Calculated properties

lanthanum nickel zinc oxide La$_2$NiZnO$_6$ [C2/m, monoclinic], neutral Zn vacancy (VZn), 40-atom supercell, elemental reference states
functional: DFT (PBEsol)
defect formation energy: 4.66 eV